Computed values

r2SCAN and r2SCAN+rVV10 run on Sb2S3 (C2/m) finished: ε_s = 39 [expt.: Sb2S3 (stibnite, Pnma): static permittivity 15 (in the basal plane, 298 K, at 1 kHz)]